According to r²SCAN, Ba3SrMg8 (R3m) has a distance between nearest magnesium atoms of 3.26 angstrom, a nearest-neighbour Ba–Mg distance of 3.82 angstrom and a nearest-neighbour Sr–Mg distance of 3.83 angstrom.

At the r²SCAN level, hexagonal moly disilicide shows a distance between nearest silicon atoms of 2.55 angstrom and a nearest-neighbour Mo–Si distance of 2.57 angstrom.

At the r2SCAN+rVV10 level, AgAlSnTe4 (I-4, No. 82) shows a nearest-neighbour Al–Te distance of 2.64 angstrom, a nearest-neighbour Ag–Te distance of 2.78 angstrom and a nearest-neighbour Sn–Te distance of 2.78 angstrom.

At the r²SCAN level, La2ScSn2 (Immm) shows a nearest-neighbour Sc–Sn distance of 2.95 angstrom and a nearest-neighbour La–Sn distance of 3.42 angstrom.